hybrid DFT (HSE06) gives Cu4SnS5 (space group I-4) a theoretical band gap of 0.00 eV.
DFT (r2SCAN) predicts that NiFe2S4 (space group Imma) has a theoretical band gap of 0.00 eV.
DFT (r2SCAN) gives LaPdSb (space group P63/mmc) (treated as non-magnetic) a theoretical band gap of 0.00 eV.
DFT (r2SCAN) gives BaHf2O5 (space group I4/mcm) a theoretical band gap of 2.96 eV.
HSEsol predicts that CsCaBi (space group Pnma) has a theoretical band gap of 1.72 eV.
DFT (PBE) gives Ti4SiC5 (space group I4/m) a theoretical band gap of 0.00 eV.
DFT (r2SCAN) gives Rb3LaF6 (space group R3) a theoretical band gap of 6.71 eV.
hybrid DFT (HSE06) gives Rb2Fe4Se3S3 (space group Pm) a theoretical band gap of 2.32 eV.